formula	symmetry	system	theory	result
orthorhombic calcium chromite	Pnma	at 600 K	r2SCAN+U	median speed (heat carriers along the best direction) 3.1 km/s; median lifetime (heat carriers along the best direction) 2.5 ps
trigonal CoTaTe2	P3m1	at 600 K	r2SCAN+rVV10	median speed (heat carriers along the worst direction) 1.4 km/s; median lifetime (heat carriers along the worst direction) 92 ps